formula & space group & theory & result \\
\hline
Ti$_3$VIr & Pm$\bar{3}$m & r²SCAN + SOC & spin magnetisation 0.19 T \\
Ti$_4$NbNi$_5$Sn$_5$ & R3m & DFT (r2SCAN) & formation energy -0.5 eV/atom \\